DFT results

Calculations on Ge5As3 (P4/mmm) (P4/mmm order with 58% unlike pairs) with DFT-r2SCAN (remark: doubtful: it includes the strain energy of another functional's geometry) yield a formation energy of 0.23 eV per atom.

With HSE06@PBE, we obtain for pyrite-type PtP2 (Pa-3) (+3% biaxial strain in the (001) plane, other dimensions held) (remark: doubtful: the step to a band edge, which was taken from another method's bands, may not hold here) a calculated band gap of 1.36 eV.